RuAl2 (space group P4/mmm)
functional: DFT (LDA)
remark: doubtful: it includes the strain energy of another functional's geometry
formation energy from the elements: -0.48 eV atom⁻¹